Compound, Case, Theory, Remark, Nearest-neighbor B-F distance (charge state 0) [Å], "Distance of the B atom from the lattice site, charge 0 [Å]", Nearest-neighbor B-Ca distance (charge state -1) [Å], "Distance of the B atom from the lattice site, charge -1 [Å]", Nearest-neighbor B-Ca distance (charge state -2) [Å], "Distance of the B atom from the lattice site, charge -2 [Å]"
alpha-calcium difluoride, substitutional boron impurity at the fluorine site, DD-RSH-CAM, this charge state isn't settled, 1.56, 0.59, 2.45, 0.00, 2.36, 0.46